Computed values

nitrogen vacancy near the HfO<sub>2</sub>/GaN(0001) interface, 3.5 Å into the GaN from interface 2 (N-face (000-1) GaN against HfO<sub>2</sub>), site bonded to 4 Ga / hybrid DFT (HSE06) (remark: one site in one model; a metastable level; this method missed its lab check; includes rebonding) / vertical transition level relative to the valence band maximum of GaN, q = +3 → +2: 1.89 eV / lattice relaxation energy following the vertical +3 → +2 transition: 1.04 eV / vertical transition level relative to the valence band maximum of GaN, q = +2 → +3: -0.12 eV / lattice relaxation energy following the vertical +2 → +3 transition: 0.98 eV / ΔQ between the relaxed geometries of charge states +3 and +2: 4.0 amu^½ Å